## TiW2CrN4 (P-6m2)
v2-sregTM results
DOS within ~0.4 eV of E_F: 0.474 states/eV per atom